Simulation summary

1. H-loss channel forming SnHCl$_2$⁻ in DEA to gaseous SnH$_2$Cl$_2$: r²SCAN-D4//ωB97X-D3(BJ) (remark: not checked against measurements) minimum energy thermochemically required for the reaction at 0 K -0.26 eV